{"formula": "Ag2CdGeS4", "sg": "Pna2_1", "case": "temperature: 300, mass of: S, mass: 24.0", "xc": "Boltzmann equation in r2SCAN, with S's mass set to 24", "orientation-averaged phonon thermal conductivity at 300 K from the Boltzmann transport equation using r²SCAN and a modified mass for one element [W m-1 K-1]": 0.47, "largest eigenvalue of κ_lat (r2SCAN, phonon BTE, T = 300 K, one element's mass altered) [W m-1 K-1]": 0.51, "lattice thermal conductivity along the least conductive direction at 300 K (BTE, r2SCAN, one element's atomic mass modified) [W m-1 K-1]": 0.43, "lattice thermal conductivity anisotropy κ_max/κ_min at 300 K with one element's mass changed (BTE, r2SCAN)": 1.18, "isotopically pure average lattice thermal conductivity at 300 K (r2SCAN, BTE, one element's mass changed) [W m-1 K-1]": 0.48, "mean phonon Γ/ω at 300 K (r2SCAN BTE, atomic mass of one species altered) [%]": 5.04}